First-principles data

HfCoRu₂C (space group P4/mmm)
functional: DFT-r2SCAN
ε″ (interband, 0.5 eV): 21
ε″ (interband, 0.75 eV): 17
ε″ (interband, 1 eV): 14
ε″ (interband, 1.25 eV): 18
ε″ (interband, 1.5 eV): 22
ε″ (interband, 2 eV): 19

Hf₂RuSi₂ (space group C2/m)
functional: DFT-r2SCAN
absorption cross section per particle volume (C_abs/V) for a small sphere immersed in water, 400 to 700 nm: 12 μm²/μm³
absorption cross section per particle volume (C_abs/V) for a small sphere immersed in water, 700 to 1350 nm: 5.5 μm²/μm³

Zr₂AuGa₃ (space group Cm)
functional: DFT-r2SCAN
remark: metallic, and in good metals electrons carry most of the heat
B/G ratio: 2.25
longitudinal sound velocity: 4.76 km s⁻¹
vt: 2.51 km s⁻¹
mean sound velocity vm: 2.81 km s⁻¹
TD: 320 K
amorphous limit of the lattice thermal conductivity: 0.80 W/m·K

BaLa₂Ag (space group P4mm)
functional: DFT-r2SCAN
barium 5d density of states at the Fermi energy per eV per barium atom: 0.87
lanthanum 5d density of states at the Fermi energy per eV per lanthanum atom: 0.89
lanthanum 4f density of states at the Fermi energy per eV per lanthanum atom: 0.082
silver 4d density of states at the Fermi energy per eV per silver atom: 0.043

Fe₉(PO₄)₈ (space group P1̄)
functional: r²SCAN+U
mean Bader atomic volume of iron: 9.4 Å3
mean Bader atomic volume of phosphorus: 2.8 Å3
mean Bader atomic volume of oxygen: 15.6 Å3

CaBeOsO₅ (space group C2/c)
functional: DFT-r2SCAN
Os 5d orbital occupancy per atom: 5.1
mean energy of the filled osmium 5d states measured from the Fermi level: -5.54 eV
O 2p orbital occupancy per atom: 5.0
mean energy of the filled oxygen 2p states measured from the Fermi level: -4.02 eV

NaHoCl₄ (space group P2/c)
functional: r²SCAN+rVV10 shifted to the HSE06 gap
long-wavelength refractive index: 1.70
optical dielectric constant: 2.90
n at 589 nm: 1.73
zero-frequency electronic birefringence Δn(0): 0.028
birefringence value (Δn) at λ = 589 nm: 0.030
Abbe number Vd: 42

Ta₂Mo₉ (space group C2/m)
functional: DFT-r2SCAN
remark: metallic, and in good metals electrons carry most of the heat
B/G ratio: 2.19
longitudinal sound velocity: 6.04 km s⁻¹
vt: 3.21 km s⁻¹
mean sound velocity vm: 3.59 km s⁻¹
TD: 424 K
amorphous limit of the lattice thermal conductivity: 1.1 W/m·K

C4H4CuIN2S (space group P-1)
functional: r²SCAN+rVV10
bulk modulus B: 18 GPa

ScMnCu₄In₂ (space group P4/mmm)
functional: DFT-r2SCAN
ε″ (interband, 0.5 eV): 31
ε″ (interband, 0.75 eV): 26
ε″ (interband, 1 eV): 25
ε″ (interband, 1.25 eV): 30
ε″ (interband, 1.5 eV): 31
ε″ (interband, 2 eV): 13

GeVTe₄ (space group Cmc2₁)
functional: r²SCAN+rVV10 shifted to the HSE06 gap
refractive index na at 589 nm: 4.36
nb(589 nm): 3.88
index of refraction along c at a wavelength of 589 nm: 5.35

Mg31ZnO32 (space group Pm-3m)
functional: DFT-r2SCAN
mean Bader charge on magnesium atoms: 1.74 e
mean Bader charge on zinc atoms: 1.30 e
mean Bader charge on oxygen atoms: -1.73 e

Hf2ZrNi4Bi4 (space group I-42m)
functional: DFT-r2SCAN
r2SCAN-calculated gap in the absence of spin-orbit effects: 0.64 eV

SrMgSn₂ (space group Pnma)
functional: DFT-r2SCAN
ε″ (interband, 0.5 eV): 20
ε″ (interband, 0.75 eV): 12
ε″ (interband, 1 eV): 15
ε″ (interband, 1.25 eV): 26
ε″ (interband, 1.5 eV): 19
ε″ (interband, 2 eV): 21

Eu₂HoTaO₆ (space group P2₁/c)
functional: DFT-r2SCAN
B/G ratio: 2.02
longitudinal sound velocity: 5.38 km s⁻¹
vt: 2.94 km s⁻¹
mean sound velocity vm: 3.28 km s⁻¹
TD: 407 K
amorphous limit of the lattice thermal conductivity: 1.1 W/m·K

ThCo₉Si₂ (space group I4₁/amd)
functional: DFT-r2SCAN
Si 3p orbital occupancy per atom: 3.2
mean energy of the filled silicon 3p states measured from the Fermi level: -4.75 eV

KEuFeH6 (space group F-43m)
functional: DFT-r2SCAN
convex hull distance ΔE_hull: 23 meV/atom
cohesive energy: 2.75 eV per atom
density: 4.04 g/cm^3

Ba3MgPtO6 (space group R-3c)
functional: DFT-r2SCAN
distance between the nearest platinum and oxygen atoms: 2.05 Å
distance between the nearest magnesium and oxygen atoms: 2.18 Å
distance between the nearest barium and oxygen atoms: 2.62 Å

Sr3Mg4Ga4 (space group Immm)
functional: DFT-r2SCAN
density of states at the Fermi level: 0.48 per eV per atom

CuPdO₃ (space group Cmmm)
functional: DFT-r2SCAN
remark: elastically unstable
elastic stiffness constant C11: 296 GPa
elastic stiffness constant C12: 140 GPa
elastic stiffness constant C13: 123 GPa
elastic stiffness constant C22: 379 GPa
elastic stiffness constant C23: 161 GPa
elastic stiffness constant C33: 318 GPa

Ag₅AsSe₆ (space group C2/m)
functional: DFT-r2SCAN
λ at the reflectance dip: 600 nm
reflectance at the dip: 28 %

Sr₃CoIrO₆ (space group C2/c), 193Ir Mössbauer effect
functional: DFT-r2SCAN
Ir isomer shift relative to Ir metal: -0.79 mm/s

Sc₃CF₃ (space group R3̄)
functional: r²SCAN+rVV10
L* (CIELAB colour): 56
CIELAB a*: -9
CIE b*: -7
metric chroma C*ab: 11

Sr₂YNbO₆ (space group P2₁/c)
functional: r²SCAN + SOC
valence-band spin splitting: 0.00 meV
spin-splitting parameter α of the valence band: 0.00 eV Å
magnitude of the conduction-band spin splitting: 0.00 meV
coefficient α of the linear-in-k spin splitting in the conduction band: 0.00 eV Å